DFT results

Task: estimate the GGA-PBEsol result for Mg4Ta2O9 (P-3c1) (P-3c1 order with 17% unlike pairs).
Answer: ΔE relative to the P-3c1 ordered structure (50% unlike pairs) 190.2 meV/atom